1. Si dangling bond (backed by two Ge and one O) with added F near the interface of HfO2/SiO2 on Si0.75Ge0.25(001) strained to Si, 0.4-Å depth in Si$_{0.75}$Ge$_{0.25}$ relative to interface 4, where the lower (001) face of Si$_{0.75}$Ge$_{0.25}$ meets SiO$_2$: r²SCAN (remark: one site in one model; shallow levels aren't counted; a lower structure may be missing) stable charge state q for E$_F$ anywhere in the Si$_{0.75}$Ge$_{0.25}$ band gap 0.00 e